We ran MACE-MPA-0 (machine-learned potential) on ordered Al₀.₅In₀.₅GaO₃ (space group P3̄m1) and found that its elastic constant C44 is 99.00 GPa, its Poisson's ratio (Hill average) is 0.322, its longitudinal speed of sound in a polycrystal is 6.892 km/s, its transverse speed of sound in a polycrystal is 3.535 km/s and its elastic Debye temperature is 529.6 K.